PET-MAD, in a cluster expansion on structures that the potential relaxed and DFT didn't run on tetragonal Nb5W3 (No. 123) finished: antisite fraction at 1000 K from an MLIP-based cluster expansion = 62.4 %, E_ord (MLIP-CE) = -8 meV/atom
PET-MAD, in a cluster expansion on structures that the potential relaxed and DFT didn't run on hexagonal Zr6CuBi2 (No. 189), pair: Bi Cu finished: antisite fraction at 1000 K from an MLIP-based cluster expansion = 0.0 %, E_ord (MLIP-CE) = 103 meV/atom